First-principles data

When NaNi3O4 in Immm is calculated with r2SCAN+U, the largest atomic moment is 1.67 μB, the magnetisation is 0.16 T, the size of the spin polarisation at Fermi level is 100 % and the lead of parallel spins over the best other order is -65 meV per magnetic atom.
We ran r2SCAN on Cs₄MnS₅ in P1̄ and found that its largest atomic moment is 4.10 μB, its magnetisation is 0.00 T and its lead of parallel spins over the best other order is -141 meV per magnetic atom.
When CsCrTiCl₆ in Imma is calculated with PBE, the largest atomic moment is 3.28 μB, the magnetisation is 0.22 T, the size of the spin polarisation at Fermi level is 100 % and the lead of parallel spins over the best other order is 52.6 meV per magnetic atom.
We ran r2SCAN on K₂NaOsO₆ in Fm3̄m and found that its largest atomic moment is 0.17 μB, its magnetisation is 0.08 T, its size of the spin polarisation at Fermi level is 100 % and its lead of parallel spins over the best other order is 4 meV per magnetic atom.
In the lab, MnTe (NiAs type, P63/mmc) shows an ordered moment of 5 μB (for Mn). When MnTe (manganese telluride) in Cm is calculated with r2SCAN, the largest atomic moment is 4.37 μB, the magnetisation is 0.00 T and the lead of parallel spins over the best other order is -92 meV per magnetic atom.
When MgV₃O₆ in P1 is calculated with r2SCAN+U, the largest atomic moment is 1.48 μB, the magnetisation is 0.58 T and the lead of parallel spins over the best other order is 9 meV per magnetic atom.
When Gd₆FeSb₂ in P6̄2m is calculated with PBE, the largest atomic moment is 7.27 μB, the magnetisation is 2.05 T and the size of the spin polarisation at Fermi level is 4 %.
When Pt2CrO6 in Pmn21 is calculated with r2SCAN+U, the largest atomic moment is 1.95 μB, the magnetisation is 0.24 T, the size of the spin polarisation at Fermi level is 93 % and the lead of parallel spins over the best other order is 91 meV per magnetic atom.
Experiment gives MnI2 (CdI2 type, P-3m1) an ordered moment of 4.6 μB (for Mn, helimagnetic phase). We ran r2SCAN+U on MnI₂ (manganese(II) iodide) in I4̄2d and found that its largest atomic moment is 4.52 μB, its magnetisation is 0.00 T and its lead of parallel spins over the best other order is -29 meV per magnetic atom.
When CsCrCl2F in P3121 is calculated with r2SCAN, the largest atomic moment is 3.25 μB, the magnetisation is 0.40 T and the lead of parallel spins over the best other order is 37 meV per magnetic atom.
When CuMn₅Ge₂O₁₂ in P1 is calculated with r2SCAN (remark: the magnetic order is undecided), the largest atomic moment is 4.03 μB, the magnetisation is 0.00 T and the lead of parallel spins over the best other order is -45 meV per magnetic atom.
When KFeWO₅ in P321 is calculated with r2SCAN+U, the largest atomic moment is 3.68 μB, the magnetisation is 0.00 T and the lead of parallel spins over the best other order is -138 meV per magnetic atom.
When AgCoCl₃ in R32 is calculated with r2SCAN+rVV10, the largest atomic moment is 2.57 μB, the magnetisation is 0.00 T and the lead of parallel spins over the best other order is -23 meV per magnetic atom.
When MgFeSn4 in I422 is calculated with PBEsol, the largest atomic moment is 2.11 μB, the magnetisation is 0.17 T, the size of the spin polarisation at Fermi level is 19 % and the lead of parallel spins over the best other order is 39 meV per magnetic atom.
When TlFe2Se2 in C2/m is calculated with r2SCAN+rVV10, the largest atomic moment is 3.00 μB, the magnetisation is 0.00 T and the lead of parallel spins over the best other order is -38 meV per magnetic atom.
When PbTcI₂Cl₄ in P1̄ is calculated with r2SCAN+rVV10, the largest atomic moment is 1.96 μB, the magnetisation is 0.00 T and the lead of parallel spins over the best other order is -24.4 meV per magnetic atom.